tetragonal AuBrCsI2 (I4/mmm) / r²SCAN+rVV10 shifted to the HSE06 gap / α at 589 nm (direct transitions only) 31 per μm
Re4O9Cl8 (P-1) / r²SCAN+rVV10 shifted to the HSE06 gap / α at 589 nm (direct transitions only) 7.1 per μm
hexagonal LiSSeTa (P6_3mc) / r²SCAN shifted to the HSE06 gap / α at 589 nm (direct transitions only) 13 per μm
Li2HgInF8 (I-4m2) / r²SCAN shifted to the HSE06 gap / α at 589 nm (direct transitions only) 50 per μm
hexagonal As2Ba3Sb4Sr3 (P-62m) / r²SCAN+rVV10 shifted to the HSE06 gap / α at 589 nm (direct transitions only) 38 per μm
tetragonal Cl7CuRb2 (I4/mmm) / r²SCAN+rVV10 shifted to the HSE06 gap / α at 589 nm (direct transitions only) 42 per μm
rhombohedral MgMoO12P3Ti (R3c) / r²SCAN+U shifted to the HSE06 gap / α at 589 nm (direct transitions only) 8.5 per μm
monoclinic CsHSn (P2_1/m) / r²SCAN+rVV10 shifted to the HSE06 gap / α at 589 nm (direct transitions only) 20 per μm
orthorhombic cesium auride (Cmcm) / r²SCAN shifted to the HSE06 gap / α at 589 nm (direct transitions only) 22 per μm
K2Fe(AsO4)2 (P-3) / r²SCAN+U shifted to the HSE06 gap / α at 589 nm (direct transitions only) 14 per μm
CsAgPdCl6 (P312) / r²SCAN+rVV10 shifted to the HSE06 gap / α at 589 nm (direct transitions only) 2.1 per μm
orthorhombic ordered ZrI2.5Cl0.5 (Amm2) / r²SCAN+rVV10 shifted to the HSE06 gap / α at 589 nm (direct transitions only) 18 per μm